DFT results

With r2SCAN ΔSCF on r2SCAN+rVV10 geometries, we obtain for a Cl atom (in Cl2Ge; bonded to Ge; one of 2 alike) of the adsorbed product of the step O-H* + O-GeCl3* → (O)2GeCl2* + HCl (earlier: GeCl4 binds at O-H and loses Cl as HCl) on amorphous SiO<sub>2</sub> surface with OH at an areal density of 4.1 nm⁻² (coverage 0.69 per nm²) (remark: its lab check passed, but had no case like this; one small patch, and a learned potential made the glass; the surface is metastable, as it has a lower form; the product may have lower forms) a core-level Cl 2p3/2 binding energy (from the vacuum level of the adsorbate-free surface, calibrated to one measured line) of 205.84 eV. Calculations on a Cl atom (bonded to Cl, and to Hf of the surface; accepting an H bond from O) of intact adsorbed Cl2 on hydroxylated monoclinic HfO<sub>2</sub>(001) surface (7.6 bridging OH/nm²) (coverage 0.95 per nm²) with r2SCAN ΔSCF on r2SCAN+rVV10 geometries (remark: its lab check passed, but had no case like this; less sure, as electrons probably drifted into a level that the hole pulls down) yield a core-level Cl 2p3/2 binding energy (from the vacuum level of the adsorbate-free surface, calibrated to one measured line) of 205.89 eV.